Calculated properties

Formula; Theory; Remark; Bond dissociation enthalpy at 298 K [kJ/mol]
gas-phase reaction PMe2(OMe) → PMe2 + OMe; r2SCAN-D4//PBE0-D3(BJ); not checked against measurements; 320.7
the gas-phase reaction Y(iBu)Cl2 → YCl2 + iBu; r2SCAN-D4//PBE0-D3(BJ); not checked against measurements; 266.0
gas-phase reaction Zn(nPr)Cl → ZnCl + nPr; CCSD(T)//PBE0-D3(BJ); the same calculation in ωB97M-V missed its lab check; 312.4
gas-phase reaction BCl → B + Cl; ωB97M(2)//PBE0-D3(BJ); not checked against measurements; 512.6